Computed values

r²SCAN run on β-trisilicon tetranitride, Si-H pair (Si_N–H_i), on the N site with 3 Si neighbours at a mean 1.74 Å, net spin 0 μB at charge 0 and 1 μB at charge -1 (remark: one charge is never the lowest (negative U); one vibration describes it poorly; from an extrapolated curve; such values missed their lab check) finished: Huang Rhys factor (charge -1, from the geometry of charge 0) = 23